Simulation summary

crystal	case	functional	remark	result
C_As at the In0.5Al0.5As/In0.5Ga0.5As(001) interface	0.72 x 10^14 cm^-2	r2SCAN	-	E(solute at interface) − E(solute in bulk In0.5Ga0.5As) -0.22 eV; E(solute at interface) − E(solute in bulk In0.5Al0.5As) -0.06 eV
Te in place of Ge or Si at the interface of NiSi0.5Ge0.5(10-1) on Si0.5Ge0.5(111)	0.94×10¹⁴ per cm²	r2SCAN	an idealized interface; this method failed its lab check	E(solute at interface) − E(solute in bulk Si0.5Ge0.5) -2.32 eV; E(solute at interface) − E(solute in bulk NiSi0.5Ge0.5) -1.46 eV; change in electron barrier height upon doping -0.04 eV
substitutional Sn on the Al or Ga site at the Al0.5Ga0.5As/GaAs(001) heterointerface	1.56 x 10^14 cm^-2	HSE06	-	E(solute at interface) − E(solute in bulk GaAs) -0.06 eV; E(solute at interface) − E(solute in bulk Al0.5Ga0.5As) 0.03 eV; partition energy in Al0.5Ga0.5As relative to GaAs -0.09 eV
SiO2/Si(111):H_i, abrupt interface	1.95 x 10^14 cm^-2	HSE06	another sort of site lies lower; an idealized interface; this method failed its lab check	interfacial segregation energy (Si bulk reference) -0.37 eV; dopant-induced potential step at the SiO2/Si interface (positive when SiO2 bands rise relative to Si) -0.03 eV
Sn substituting for Ge or Si at the Ge/Si(111) heterointerface	1.95 x 10^14 cm^-2	HSE06	-	interfacial segregation energy (Si bulk reference) -0.07 eV; interfacial segregation energy (Ge bulk reference) -0.10 eV; impurity energy in bulk germanium relative to bulk silicon 0.03 eV; change in the band-edge discontinuities (Ge side minus Si side) -0.01 eV
B in place of Ge or Si at the interface of Ge on Si0.25Ge0.75(001)	0.79×10¹⁴ per cm²	r2SCAN	the alloy is an ordered stand-in	E(solute at interface) − E(solute in bulk Si0.25Ge0.75) -0.10 eV; interfacial segregation energy (Ge bulk reference) 0.02 eV
Si in place of Ge at the interface of NiGe(212) on Ge(001)	1.55×10¹⁴ per cm²	r2SCAN	the contact is strongly strained; an idealized interface; this method failed its lab check	interfacial segregation energy (Ge bulk reference) -0.41 eV; E(solute at interface) − E(solute in bulk NiGe) -0.07 eV; partition energy ΔE_part (NiGe − Ge) -0.34 eV
Br interstitial at the interface between Si0.75Ge0.25 and the Si(110) substrate	1.19 x 10^14 cm^-2	HSE06	another sort of site lies lower; the alloy is an ordered stand-in	interfacial segregation energy (Si bulk reference) -0.09 eV; E(solute at interface) − E(solute in bulk Si0.75Ge0.25) 0.01 eV; partition energy ΔE_part (Si0.75Ge0.25 − Si) -0.11 eV
Y in place of Ti at the interface of Ti(0001) on 4H-SiC(0001)	0.76×10¹⁴ per cm²	r2SCAN	the contact is strongly strained; an idealized interface; this method failed its lab check on Si and Ge	interfacial segregation energy (Ti bulk reference) 0.11 eV
interfacial Mg impurity occupying the Al, Ga or In site in the In0.5Al0.5P-on-In0.5Ga0.5P(001) heterostructure	1.55 x 10^14 cm^-2	r2SCAN	-	E(solute at interface) − E(solute in bulk In0.5Ga0.5P) 0.04 eV; E(solute at interface) − E(solute in bulk In0.5Al0.5P) -0.12 eV; partition energy in In0.5Al0.5P relative to In0.5Ga0.5P 0.15 eV
Bi_As at the AlAs/GaAs(001) interface	1.56 x 10^14 cm^-2	r2SCAN	-	E(solute at interface) − E(solute in bulk GaAs) 0.01 eV; E(solute at interface) − E(solute in bulk AlAs) -0.38 eV; partition energy in AlAs relative to GaAs 0.39 eV; band offset shift (AlAs − GaAs) 0.00 eV
Bi in place of Si at the interface of NiSi2(001) on Si(001)	0.84×10¹⁴ per cm²	r2SCAN	an idealized interface; this method failed its lab check	interfacial segregation energy (Si bulk reference) -0.22 eV; E(solute at interface) − E(solute in bulk NiSi2) -1.61 eV
Te in place of N at the interface of Pd(001) on GaN(0001)	1.42×10¹⁴ per cm²	HSE06	the reference site may not be converged; an idealized interface; the same calculation in r2SCAN failed its lab check on Si and Ge	E(solute at interface) − E(solute in bulk GaN) -3.64 eV
Si→C substitution at the NiSi(212)/Si(001) junction interface	1.69 x 10^14 cm^-2	r2SCAN	another sort of site lies lower; the contact is strongly strained; an idealized interface; this method failed its lab check	interfacial segregation energy (Si bulk reference) -0.33 eV; E(solute at interface) − E(solute in bulk NiSi) -2.29 eV; partition energy ΔE_part (NiSi − Si) 1.96 eV
Sb_As at the Al0.5Ga0.5As/GaAs(001) interface	1.56 x 10^14 cm^-2	r2SCAN	-	E(solute at interface) − E(solute in bulk GaAs) 0.00 eV; E(solute at interface) − E(solute in bulk Al0.5Ga0.5As) -0.15 eV; partition energy in Al0.5Ga0.5As relative to GaAs 0.15 eV; band offset shift (Al0.5Ga0.5As − GaAs) 0.00 eV
fluorine interstitial at the NiSi(101)/Si(111) interface	0.97 x 10^14 cm^-2	r2SCAN	another sort of site lies lower; an idealized interface; this method failed its lab check	interfacial segregation energy (Si bulk reference) -1.90 eV; E(solute at interface) − E(solute in bulk NiSi) -3.67 eV; change in electron barrier height upon doping 0.13 eV
NiSi0.5Ge0.5(10-1)//Si0.5Ge0.5(111) interface, As on Ge/Si site	1.88 x 10^14 cm^-2	HSE06	an idealized interface; the same calculation in r2SCAN failed its lab check	E(solute at interface) − E(solute in bulk Si0.5Ge0.5) -1.18 eV; E(solute at interface) − E(solute in bulk NiSi0.5Ge0.5) -0.66 eV; partition energy in NiSi0.5Ge0.5 relative to Si0.5Ge0.5 -0.52 eV; change in electron barrier height upon doping 0.06 eV
nickel interstitial defect at the interface of SiO2 with silicon (001), graded model	1.69 x 10^14 cm^-2	HSE06	an idealized interface; this method failed its lab check	interfacial segregation energy (Si bulk reference) -0.18 eV; dopant-induced potential step at the SiO2/Si interface (positive when SiO2 bands rise relative to Si) 0.00 eV
Si→B substitution at the TiSi(010)/Si(110) junction interface	0.8 x 10^14 cm^-2	r2SCAN	the contact is strongly strained; the reference site may not be converged; an idealized interface; this method failed its lab check	interfacial segregation energy (Si bulk reference) -1.20 eV; E(solute at interface) − E(solute in bulk TiSi) -0.62 eV
B substituting for Si at the PtSi(001)/Si(001) interface	0.84 x 10^14 cm^-2	r2SCAN	another sort of site lies lower; an idealized interface; this method failed its lab check	interfacial segregation energy (Si bulk reference) -0.65 eV; E(solute at interface) − E(solute in bulk PtSi) -1.01 eV; partition energy ΔE_part (PtSi − Si) 0.36 eV
Si→C substitution at the ZrSi2(010)/Si(001) junction interface	0.42 x 10^14 cm^-2	r2SCAN	another sort of site lies lower; the contact is strongly strained; an idealized interface; this method failed its lab check	interfacial segregation energy (Si bulk reference) -0.25 eV; E(solute at interface) − E(solute in bulk ZrSi2) -1.19 eV
Ge→Se substitution at the NiGe(212)/Ge(001) junction interface	0.78 x 10^14 cm^-2	r2SCAN	the contact is strongly strained; the reference site may not be converged; an idealized interface; this method failed its lab check	interfacial segregation energy (Ge bulk reference) -1.71 eV; E(solute at interface) − E(solute in bulk NiGe) -0.68 eV
interstitial H at the Pt(110)/β-Ga2O3(100) interface	1.89 x 10^14 cm^-2	HSE06	the contact is strongly strained; a lone dopant may differ; an idealized interface; the same calculation in r2SCAN failed its lab check on Si and Ge	segregation energy from bulk β-Ga2O3 -1.58 eV; interfacial segregation energy (Pt bulk reference) -1.03 eV; partition energy (inside Pt less inside β-Ga2O3) -0.56 eV
F as an interstitial at the interface of Mo(110) on 4H-SiC(0001)	1.22×10¹⁴ per cm²	HSE06	another sort of site lies lower; the contact is strongly strained; the reference site may not be converged; a lone dopant may differ; an idealized interface; the same calculation in r2SCAN failed its lab check on Si and Ge	dopant segregation energy, 4H-SiC bulk to interface -4.66 eV; interfacial segregation energy (Mo bulk reference) -4.84 eV; ΔE_partition (4H-SiC → Mo) 0.17 eV
Si→P substitution at the Sc3Si5(11-20)/Si(001) junction interface	1.12 x 10^14 cm^-2	HSE06	an idealized interface; the same calculation in r2SCAN failed its lab check	interfacial segregation energy (Si bulk reference) -1.40 eV; E(solute at interface) − E(solute in bulk Sc3Si5) -0.61 eV; partition energy ΔE_part (Sc3Si5 − Si) -0.79 eV; change in electron barrier height upon doping 0.09 eV
Ge/Si0.25Ge0.75(001) heterojunction with H incorporated interstitially at the interface	1.59 x 10^14 cm^-2	HSE06	the alloy is an ordered stand-in	E(solute at interface) − E(solute in bulk Si0.25Ge0.75) 0.11 eV; interfacial segregation energy (Ge bulk reference) -0.06 eV; partitioning energy (bulk Ge minus bulk Si0.25Ge0.75) 0.17 eV
CoSi2(001)/Si0.5Ge0.5(001) heterojunction with Mo replacing Co at the interface	1.62 x 10^14 cm^-2	r2SCAN	the contact is strongly strained; a lone dopant may differ; an idealized interface; this method failed its lab check	E(solute at interface) − E(solute in bulk CoSi2) -0.10 eV
O as an interstitial at the interface of C49-TiSi2(021) on Si(110)	0.6×10¹⁴ per cm²	r2SCAN	another sort of site lies lower; the contact is strongly strained; an idealized interface; this method failed its lab check	interfacial segregation energy (Si bulk reference) -1.63 eV; energy change on moving the dopant from bulk C49-TiSi2 to the interface -3.37 eV
Si→S substitution at the PtSi(110)/Si(111) junction interface	1.3 x 10^14 cm^-2	HSE06	another sort of site lies lower; an idealized interface; the same calculation in r2SCAN failed its lab check	interfacial segregation energy (Si bulk reference) -2.22 eV; E(solute at interface) − E(solute in bulk PtSi) -2.70 eV; partition energy ΔE_part (PtSi − Si) 0.48 eV; change in electron barrier height upon doping -0.08 eV
Ge/Si0.25Ge0.75(001) heterojunction with O incorporated interstitially at the interface	0.79 x 10^14 cm^-2	r2SCAN	the alloy is an ordered stand-in	E(solute at interface) − E(solute in bulk Si0.25Ge0.75) 0.03 eV; interfacial segregation energy (Ge bulk reference) -1.87 eV; change in the band-edge discontinuities (germanium minus Si0.25Ge0.75) -0.01 eV
Ga_(Ge,Si) at the CoSi2(001)/Si0.5Ge0.5(001) interface	1.62 x 10^14 cm^-2	r2SCAN	another sort of site lies lower; the contact is strongly strained; an idealized interface; this method failed its lab check	E(solute at interface) − E(solute in bulk Si0.5Ge0.5) -0.45 eV; E(solute at interface) − E(solute in bulk CoSi2) -0.60 eV; partition energy in CoSi2 relative to Si0.5Ge0.5 0.14 eV
Zn in place of Ga at the interface of ErAs(001) on GaAs(001), ending in As	0.78×10¹⁴ per cm²	r2SCAN	an idealized interface; this method failed its lab check on Si and Ge	E(solute at interface) − E(solute in bulk GaAs) 0.00 eV